First-principles data

Compound	Space group	Case	Functional	Remark	Result
ZrTiGe2Si2	No. 22	-	PET-MAD-S 1.6 (machine-learned potential)	-	Voigt–Reuss–Hill shear modulus 78.32 GPa; VRH-averaged elastic modulus E 190.6 GPa; Hill-averaged Poisson ratio 0.217; aggregate compressional wave velocity VP 6.117 km s⁻¹; polycrystalline transverse sound velocity 3.677 km s⁻¹; Debye temperature (elastic) 477.8 K
Al2InNAs2	No. 8	at 4 GPa	r2SCAN meta-GGA	without LO-TO splitting	highest optical phonon frequency at Γ 667 cm-1
ZnCo2V	No. 123	-	WC	-	density of states N(E) averaged over approximately EF ± 0.2 eV 1.253 states/eV per atom; Fermi velocity averaged over the Fermi surface 1.591 10⁵ m/s
LaTiO	P4/nmm	-	rVV10	without LO-TO splitting	highest optical phonon frequency at Γ 330 cm-1
Zr2WMo3N6	P312	-	GGA-PBEsol	-	volume 10 Å³ per atom
Al2Ga2P3Sb	No. 156	-	r2SCANh	-	volume 22 Å³ per atom
Al3PAs2	No. 156	-	r2SCAN meta-GGA	-	volume 22 Å³ per atom
Ba3Ti2O7	I4/mmm	-	RS-DDH	-	calculated direct band gap 3.759 eV
ilmenite CdSnO3	R-3	+1.5% uniaxial strain along [11-20], other dimensions held	r2SCAN meta-GGA	-	wavenumber of the lowest-lying optical phonon at the Brillouin zone centre (negative if imaginary) 105.3 cm-1; ⟨ε∞⟩ 4.390; static refractive index n(0) averaged over directions 2.095
Cd3SrO4	No. 221	-	HSE06 hybrid DFT	-	wavenumber of the lowest-lying optical phonon at the Brillouin zone centre (negative if imaginary) 96.96 cm-1
Sr2Si3GeO10	No. 2	on the lattice of Ca2Si3GeO10	GGA-PBEsol	-	wavenumber of the lowest-lying optical phonon at the Brillouin zone centre (negative if imaginary) 67.47 cm-1; ⟨ε∞⟩ 3.474; static refractive index n(0) averaged over directions 1.864
Zn2SeTe	I-42d	-	Stillinger-Weber (force field)	-	single-crystal elastic constant C44 38.61 GPa; Hill-averaged Poisson ratio 0.313; aggregate compressional wave velocity VP 4.632 km s⁻¹; polycrystalline transverse sound velocity 2.418 km s⁻¹; Debye temperature (elastic) 273.3 K